At the r²SCAN level, Fe₂RhSi (R3̄m) shows an E_f of -0.44 eV atom⁻¹.

According to HSE06, ordered Cs₀.₅K₀.₅H (R3̄m) has a theoretical smallest direct gap of 3.55 eV.

According to r2SCAN+rVV10, PtPoI₈ (C2) has a magnetization M of 0.00 μ_B/atom.

According to r²SCAN, Rb₃V₃O₈ (P3̄m1) has a magnetization M of 0.00 μ_B/atom.

At the r²SCAN level, Fe₃TiO₆ (R3) shows a magnetization M of 0.40 μ_B/atom.

According to PBE, YB12 (Fm-3m) has a magnetization M of 0.00 μ_B/atom.

According to r²SCAN, Pb₂MgF₆ (P3̄1m) has a magnetization M of 0.00 μ_B/atom.

At the HSE06 level, Lu₂BiO₂ (P3̄m1) shows a magnetization M of 0.00 μ_B/atom.

At the r2SCAN+rVV10 level, Cs₂O (Fm3̄m) shows an E_f of -1.13 eV atom⁻¹. Measurements on Cs2O (hexagonal, R-3m) find a formation enthalpy of -346 kJ/mol (298 K).

According to r2SCAN+U+rVV10, Ni2GeCl6 (Pnnm) has a mass per unit volume of 3.55 g/cm³ and an energy above the convex hull of competing phases of 95 meV atom⁻¹.

At the PBEsol+DMFT at 600 K level, Cs₄Ni₃IrO₈ (Amm2) (double counting: following, kelvin: 600) shows a percentage of magnetic-ion-derived states at the poorer edge of the DMFT gap Eg, reported as 0 if Eg is zero or set by a wide band of 0.0 %.

According to HSE06, UO₂(OH) (Cm) has a theoretical smallest direct gap of 3.12 eV.